Calculations on La substituting for Y in YFePd6 (P4/mmm) (1 in 4) with GGA-PBEsol yield a density of states within about 0.4 eV of the Fermi level of 0.739 states/eV per atom, a spin polarisation near the Fermi level of -14.66 %, a net spin moment of the cell of 16.98 μB and a largest spin moment on one atom of 3.387 μB.

Calculations on a (11-20)-oriented slab of AgInTi (~9 Å thick, outermost Ag replaced by Au) with PBEsol+DMFT yield a largest lasting moment of a d shell in the paramagnet of 0.531 μB, a largest instantaneous moment of a d shell of 1.760 μB and a mass enhancement of the quasiparticles of 1.408.

Calculations on a nanosheet of SSeSn (No. 15) (3-layer stack) with rVV10 (remark: doubtful) yield an electron effective mass of 0.42 electron masses.

Calculations on Ga2InTe4 (No. 121) with rev-vdW-DF2 yield a density of states within about 0.2 eV of the Fermi level of 0.357 states/eV per atom.

With r2SCAN+SOC, we obtain for an Au2In2Sn(010) slab (No. 11) (d_slab = 7.1 Å) (remark: doubtful: it includes the strain energy of another functional's geometry) a surface energy of 0.7 J/m².

With GGA-PBEsol, we obtain for AsCaHZn (No. 166) a volume of 17 Å³ per atom.

With HSE, we obtain for AgCu5Ti4 (No. 65) a density of states within about 0.4 eV of the Fermi level of 0.427 states/eV per atom, a spin polarisation near the Fermi level of -9.32 % and a largest spin moment on one atom of 0.683 μB.

With BEEF-vdW, we obtain for Si incorporated on the As sublattice (Si(As)) (site 1 of 3) in As3BrO6Pb2 (No. 11) (1 out of 12) (remark: doubtful: it includes the strain energy of another functional's geometry) a substitution energy of -1.2 eV.